Computed values

Within r2SCAN+U+rVV10 shifted to the HSE06 gap, Cs2RbFeCl6 in Fm-3m is found to have a RI (long-wavelength limit) of 1.72, an ε_∞ of 2.97, an index of refraction at 589 nm of 1.77, an Abbe's number of 17, a direct-transition absorption onset at α = 1 × 10⁴ cm⁻¹ of 3.57 eV and a calculated absorption threshold measured from the band-gap energy of 0.16 eV.